Computed values

SiC [P63mc], N on Si's site at the Si core of the basal 30° Shockley partial, 4H polytype, Burgers vector 1/3⟨1-100⟩, line along ⟨11-20⟩, glide plane (0001), core structure: glide set, with its core atoms paired along the line, one defect per 12.3 Å of line
functional: r²SCAN
nearest-neighbor distance of N in bulk, q = +1: 1.67 Å
Löwdin partial charge of N in the bulk for the +1 charge state: 0.05 e